[r²SCAN with HSE06 band edges] ordered In0.25Al0.75P (No. 215), Au-on-In substitution (Au_{In}), an ordered alloy, with the pure elements as reservoirs (remark: not checked against measurements): formation energy with the Fermi level at midgap = 2.24 eV, defect charge state q (E_F at midgap) = -1 e